First-principles data

With HISS, we obtain for a complex of substitutional Ge and F in an interstitial position in diamond cubic Si (net magnetization 1 μB (q = 0), 0 μB (q = -1), metastable geometry for q = -1) (remark: one charge is never the lowest (negative U); it has rearranged away from the named sites; the pair isn't bound at some charges; one charge would lose its carrier to a band; such values missed their lab check) a vertical optical transition energy for electron ionization at q = -1 of 0.12 eV and a vertical emission energy for recombination of a valence band hole with the defect in charge state -1 of 1.31 eV.